DFT results

Crystal  Space group  Theory  Electronic density of states near the Fermi level (within about 0.2 eV) [states/eV per atom]  Spin polarization near E_F [%]  Largest local spin magnetic moment μ_spin [μB]
CdMn2GeO6  P-3m1  optB88-vdW  0.369  -11.54  3.086